Simulation summary

At the PBEsol+DMFT level, the Rb_Cs defect (5-fold site) in Cs3MnO3 (P1, No. 1) (1/12 substitution) shows a largest long-lived d-shell local moment in the paramagnetic state of 3.844 μB and a largest instantaneous d-electron local moment of 3.939 μB. According to PBEsol+DMFT, Ti2Ag (P2/m) has a largest long-lived d-shell local moment in the paramagnetic state of 0.499 μB, a largest instantaneous d-electron local moment of 1.743 μB and a mass enhancement factor of 1.414. At the PBEsol+DMFT level, an atomically thin sheet of NbNi2Te2Se (P21/m, No. 11) (1 monolayer) shows a largest long-lived d-shell local moment in the paramagnetic state of 0.127 μB, a largest instantaneous d-electron local moment of 1.737 μB and a mass enhancement factor of 1.328. According to PBEsol+DMFT, the CsCo2S2(100) surface (I4/mmm, No. 139) (3.7 Å slab) has a largest long-lived d-shell local moment in the paramagnetic state of 1.016 μB, a largest instantaneous d-electron local moment of 1.609 μB and a mass enhancement factor of 3.441.